DFT results

crystal  symmetry  case  functional  remark  result
Zr3Hf3CN5  Pmm2, orthorhombic  neutral vacant nitrogen site (VN) (site 5 of 5), vs. pure elements, 24 atoms/cell  PET-OMAD-S (machine-learned potential)  -  formation energy 3.45 eV
Al8Mo3  C2/m, monoclinic  (100) face, 4.5 Å slab  r2SCAN meta-GGA  -  work function 4.04 eV
MgV4S8  F-43m  (001) surface, 9.7 Å film  HLE16  -  largest spin moment on one atom 2.286 μB
ordered ScOCl0.5Br0.5  Pmm2, orthorhombic  nanosheet, 2 monolayers  N12  doubtful  ionization energy 7.35 eV
Al4Ag3CuCo2  Amm2, orthorhombic  -  DFT (PBEsol)  -  density of states within about 0.4 eV of the Fermi level 0.782 states/eV per atom; spin polarisation near the Fermi level -54.53 %; largest spin moment on one atom 1.683 μB
chalcopyrite CdGeAs2  I-42d  Se substituting for Ge, 25% Se  r2SCAN meta-GGA  -  lattice constant a 6.018 Å; lattice constant c 11.56 Å; mean distance from the doped site to its 4 nearest neighbours 2.637 Å; change in volume per atom 3.405 %
In3SbS6  P21/m, monoclinic  silicon dopant on an antimony site (SiSb), site fraction 1/4  r2SCAN meta-GGA  -  net spin moment of the cell 1 μB; largest spin moment on one atom 0.283 μB
AuAsO4  I-4, tetragonal  -  HSE06 hybrid DFT  -  calculated widest gap near the Fermi level 3.729 eV; calculated gap between filled and empty levels 3.729 eV
ordered MnFe2Mg0.5Zn0.5N  I4/mmm, tetragonal  -  HSE06 hybrid DFT  -  calculated band gap 0.00 eV
RuLaBa2O6  P-1, triclinic  lutetium dopant on a barium site (LuBa), 25% Lu substitution  r2SCAN meta-GGA  not the ground state; doubtful: differences from other cells or methods may come from unequal k-meshes, smearings or other settings  largest spin moment on one atom 1.715 μB
YRhPdIn  F-43m  -  PET-OMat-S (machine-learned potential)  -  elastic constant C11 110.7 GPa; elastic constant C12 111.5 GPa; elastic constant C44 41.54 GPa
Sc2Ge2Se5  Cm, monoclinic  (010) face, 10.9 Å slab  HSE06 hybrid DFT  -  ionization energy 5.45 eV
CuMgSb  Pnma, orthorhombic  palladium dopant on a copper site (PdCu), site fraction 1/8  r2SCAN meta-GGA  -  lattice constant a 7.378 Å; lattice constant b 4.265 Å; lattice constant c 7.487 Å; mean distance from the doped site to its 9 nearest neighbours 2.764 Å; change in volume per atom 0.524 %
CdTe  P42/mnm  -  r2SCAN meta-GGA  -  lattice constant a 7.977 Å; lattice constant c 4.667 Å
InLuO3  Pnma, orthorhombic  -  r²SCAN+D4  -  formation energy -2.84 eV/atom
AlNi2Hf2As  I-42d, tetragonal  -  PET-OMat-S (machine-learned potential)  -  bulk modulus 140 GPa
ordered Mg0.5Zn0.5S0.5Se0.5  Cm, monoclinic  phosphorus dopant on a selenium site (PSe) (next to 4 Zn), 16.7% P substitution  r2SCAN meta-GGA  -  lattice constant a 14.82 Å; lattice constant b 3.939 Å; lattice constant c 9.595 Å; mean distance from the doped site to its 4 nearest neighbours 2.348 Å; change in volume per atom -1.115 %
Mg8Pd2Sn3  Cmmm  (100) surface, 13.0 Å film  HSE06 hybrid DFT  -  work function 3.89 eV
ZnPdSr2  R3m, rhombohedral  neutral antisite palladium on the zinc sublattice (PdZn), vs. pure elements, 28 atoms/cell  vdW-DF2  doubtful: it includes the strain energy of another functional's geometry  formation energy -0.34 eV
Pt2B  P63/mmc, hexagonal  lead dopant on a platinum site (PbPt), site fraction 1/16  WC  doubtful: it includes the strain energy of another functional's geometry  substitution energy 1.27 eV
InAg2  P-6m2, hexagonal  neutral vacant silver site (VAg) (site 3 of 4), periodic cell with 48 atoms  DFT (PBEsol)  doubtful  density of states within about 0.4 eV of the Fermi level 0.252 states/eV per atom
Al3Hf2Sc  Imma, orthorhombic  -  DFT (PBEsol)  -  formation energy -0.39 eV/atom
Y4Al2O  I4/mmm  -  MACE-MPA-0 (machine-learned potential)  -  lowest optical phonon at the zone centre (negative if imaginary) 78.39 cm⁻¹
GdNi2  Fd-3m  -  HSE06 hybrid DFT  -  largest spin moment on one atom 7.106 μB
AlMn  P4/mmm, tetragonal  (101) face, 12.8 Å slab  r2SCAN meta-GGA  doubtful: it includes the strain energy of another functional's geometry  surface energy 1.70 J/m2
Zr5Se5O3  Cm  -  BLYP  doubtful: it includes the strain energy of another functional's geometry  formation energy -2.04 eV/atom
BiAgMg  F-43m, cubic  (110) face, 16.4 Å slab  DFT-LDA  -  density of states within about 0.2 eV of the Fermi level 0.220 states/eV per atom
La5Ni2Al  Fmmm  Cu substituting for Ni, 1 in 8  SevenNet-l3i5 (machine-learned potential)  -  substitution energy 0.24 eV
LuSeO3Cl  Pnma, orthorhombic  nitrogen dopant on an oxygen site (NO) (2-fold site), site fraction 1/12  HSE06 hybrid DFT  -  calculated widest gap near the Fermi level 2.965 eV; calculated gap between filled and empty levels 2.501 eV; net spin moment of the cell 1 μB; largest spin moment on one atom 0.573 μB
A15 V3Si  Pm-3n  Mo substituting for Si, 1 in 8  rev-vdW-DF2  doubtful: it includes the strain energy of another functional's geometry  substitution energy 1.50 eV
GaAu6Mg5  Immm, orthorhombic  -  MACE-MPA-0 (machine-learned potential)  -  bulk modulus 78 GPa
ordered Hg0.75Zn0.25S  P-43m, cubic  neutral sulfur self-interstitial (S_{i}), vs. pure elements, 32 atoms/cell  PBEsol+D3  doubtful: it includes the strain energy of another functional's geometry  formation energy 0.89 eV